Simulation summary

Formula & Case & Functional & Remark & Result \\
\hline
initially bare RuAl(110), after adsorbing 23.9 H per nm² & reaction 1/2 H2(g) → H(surface), 1.00 nm² cell & rev-vdW-DF2//r²SCAN+rVV10 & r2SCAN+rVV10 missed its lab check; r2SCAN+rVV10's magnetism here may be an artefact & mean reaction energy between zero coverage and this coverage -0.41 eV; incremental reaction energy, averaged from 16.0 per nm² up to this coverage -0.18 eV \\
amorphous InGaZnO4 of low density (5.53 g/cm³) & O atom (bonded to 1 In, 1 Ga and 1 Zn; 2.96 Å from the defect) at an O vacancy holding two H (charge 0; as two H on metals; the missing O was bonded to 2 In, 1 Ga and 1 Zn; nearest metals Ga at 1.7 Å, Zn at 2.1 Å, In at 2.5 Å, In at 2.8 Å and Ga at 2.9 Å) & LAK on r²SCAN geometries & such values missed their lab check; a learned potential made the glass & ¹⁷O quadrupole coupling constant (C_Q) 5.16 MHz \\